We ran r2SCAN+rVV10 on Tl2AgVSe4 (space group Fddd) and found that its quadrupole coupling size (V) is 3.18 MHz, its highest NQR line (V) is 0.673 MHz, its field gradient Vzz (Se) is 9.79 ×10²¹ V/m² and its field gradient's asymmetry (Se) is 0.09. We ran r²SCAN on Sc6CuAs2 (space group P-62m) and found that its quadrupole coupling size (As) is 0.768 MHz and its highest NQR line (As) is 0.384 MHz. When Y2MnCo (space group R3m) is calculated with r2SCAN+rVV10, the quadrupole coupling size (Co) is 24.1 MHz and the highest NQR line (Co) is 5.17 MHz. We ran r2SCAN+U on CsSrCrF6 (space group Imma) and found that its quadrupole coupling size (Sr) is 64.9 MHz, its highest NQR line (Sr) is 10.2 MHz, its field gradient Vzz (Cr) is 5.63 ×10²¹ V/m², its field gradient's asymmetry (Cr) is 0.01, its quadrupole coupling size (Cr) is 20.4 MHz and its highest NQR line (Cr) is 10.2 MHz. We ran r²SCAN on Ca2CuIrN2 (space group Pmmm) and found that its quadrupole coupling size (Cu) is 50.8 MHz and its highest NQR line (Cu) is 26.5 MHz. When KCuSeBr6 (space group C2) is calculated with r2SCAN+rVV10, the quadrupole coupling size (Cu) is 17.9 MHz, the highest NQR line (Cu) is 9.17 MHz, the field gradient Vzz (Se) is 2.74 ×10²¹ V/m² and the field gradient's asymmetry (Se) is 0.88. When Rh8GeSb2 (space group Immm) is calculated with r²SCAN, the quadrupole coupling size (Sb) is 135 MHz and the highest NQR line (Sb) is 37.7 MHz. When KTl3Sb2Se6 (space group C2/m) is calculated with r2SCAN+rVV10, the quadrupole coupling size (Sb) is 153 MHz and the highest NQR line (Sb) is 45.9 MHz. We ran r²SCAN on Ba2Mg3ZnSn4 (space group P-4m2) and found that its quadrupole coupling size (Zn) is 2.23 MHz and its highest NQR line (Zn) is 0.668 MHz. We ran r²SCAN on ZrCoP (space group P6_3/mmc) and found that its quadrupole coupling size (Co) is 26.6 MHz, its highest NQR line (Co) is 5.71 MHz, its field gradient Vzz (P) is 3.20 ×10²¹ V/m² and its field gradient's asymmetry (P) is 0.00. We ran r²SCAN on CaIr2Ga2 (space group I4/mmm) and found that its quadrupole coupling size (Ga) is 8.31 MHz and its highest NQR line (Ga) is 4.15 MHz. When MgPdGa2 (space group Cmcm) is calculated with r²SCAN, the quadrupole coupling size (Pd) is 50.1 MHz, the highest NQR line (Pd) is 15.0 MHz, the field gradient Vzz (Ga) is 3.31 ×10²¹ V/m², the field gradient's asymmetry (Ga) is 0.42, the quadrupole coupling size (Ga) is 13.7 MHz and the highest NQR line (Ga) is 7.05 MHz.